First-principles data

Q: What does CCSD(T)//ωB97X-D3(BJ) give for the gas-phase dissociative electron attachment e⁻ + MoO2Cl(OMe) → MoO2(OMe) + Cl⁻ (remark: not checked against measurements; some of this molecule's thresholds have a large triples correction)?
A: The Eth (thermochemical, 0 K) is 0.77 eV.

Q: What does PBE0-D3(BJ)/SMD//B3LYP-D4 with no outer waters give for the ligand exchange [In(H2O)6]³⁺ + I⁻ → [InI(H2O)5]²⁺ + H2O in water (remark: the same calculation in ωB97M-V/SMD missed its lab check; the method's mean absolute error on like measurements is 8.8 log units)?
A: The log10 K_assoc at T = 25 °C is 9.7.